Compound; Case; Functional; Remark; Electric quadrupole coupling constant C_Q of the O-17 nucleus [MHz]; Quadrupolar asymmetry parameter ηQ
underdense amorphous InGaZnO4 of density 5.53 g/cm³; "O atom (bonded to 1 In and 2 Ga; 3.92 Å from the defect) at interstitial H (charge -1; as a hydroxyl; nearest metals Zn at 2.4 Å, Zn at 2.4 Å, Ga at 2.5 Å, In at 2.9 Å and Ga at 2.9 Å)"; DFT-r2SCAN; "such values missed their lab check; a learned potential made the glass; metals trap two of the electrons, and in HSE06 such forms are almost never as stable as charge +1; includes a lasting rearrangement of the glass"; 4.43; 0.38